When AlGaSnI6 [R3, No. 146] is calculated with SCAN+rVV10, the heat of formation is -0.79 eV atom⁻¹.
When HfV3C4 [Pm-3m, No. 221] is calculated with PET-MAD-S 1.6 (machine-learned potential), the heat of formation is -0.60 eV atom⁻¹.
When TaPt2 [I4/mmm, No. 139] is calculated with RPA@r²SCAN, the heat of formation is -0.80 eV atom⁻¹.
When Ba2Ca2As2O [I4/mmm, No. 139] is calculated with LDA (remark: doubtful: it includes the strain energy of another functional's geometry), the heat of formation is -1.84 eV atom⁻¹.
When Cs4Na3LiSe4 [I-42m, No. 121] is calculated with GGA-PBEsol, the heat of formation is -1.13 eV atom⁻¹.
When Sn3S2Te [P-3m1, No. 164] is calculated with WC (remark: doubtful: it includes the strain energy of another functional's geometry), the heat of formation is -0.44 eV atom⁻¹.
We ran GGA-PBEsol on Ge2P3N [P21, No. 4] and found that its heat of formation is 0.12 eV atom⁻¹.
We ran HSE on SrCa2In2As4 [C2/m, No. 12] and found that its heat of formation is -0.92 eV atom⁻¹.